HSE06@PBE gives Hf1 O8 Zr3 (#1) ((001) plane strained biaxially by -0.75%) a theoretical minimum direct band gap of 6.110 eV.
HSE gives 6H-ZnS (P63mc) (+1% biaxial strain in the (10-10) plane) a theoretical minimum direct band gap of 3.214 eV, an elastic strain energy of 1.338 meV per atom and an average in-plane normal stress (+ tensile, − compressive) of 1.324 GPa. In the lab, unstrained ZnS (6H, P63mc) shows a band gap of 3.84 eV.
GW (G0W0@r2SCAN) predicts that F1 Ge1 O3 Pb1 Rb1 (#187) has a theoretical minimum direct band gap of 5.038 eV.
MS0 gives Hf1 S1 Se1 (#186) (under uniaxial strain of -0.75% in the [1-100] direction) a theoretical minimum direct band gap of 1.787 eV.